Mo2CoB2 (space group Immm) by PBEsol → energy of formation -0.56 eV per atom
AgZnScSe3 (space group Cm) by PBEsol → energy of formation -0.81 eV per atom
RhCdIn (space group Imma) by PBEsol → energy of formation -0.28 eV per atom
Ti6C (space group Cmmm) by r²SCAN → energy of formation -0.26 eV per atom
Ta4WN5 (space group P-6m2) by vdW-DF-cx (remark: doubtful: it includes the strain energy of another functional's geometry) → energy of formation -1.39 eV per atom
ordered Cd2Ta0.5Nb0.5N3 (space group C2) by r2SCAN+rVV10 → energy of formation -0.38 eV per atom
Ga5PBi3Sb (space group Imm2) by LDA → energy of formation -0.05 eV per atom
Ta2NbC2Si (space group I4mm) by optB86b-vdW (remark: doubtful: it includes the strain energy of another functional's geometry) → energy of formation -0.34 eV per atom